| formula | case | functional | remark | result |
|---|---|---|---|---|
| CuAu-ordered InGaSb2 | neutral V_{Sb} center, 32-site supercell, all Δμ = 0 relative to the elemental phases | PET-OMat-S (machine-learned potential) | - | defect formation energy 1.95 eV |
| NiSi | (001) surface slab, thickness ≈ 8 Å, Al substituted for the outermost Si | DFT (PBE) | doubtful | D(E) averaged from about 0.2 eV below to about 0.2 eV above EF 0.379 states/eV per atom |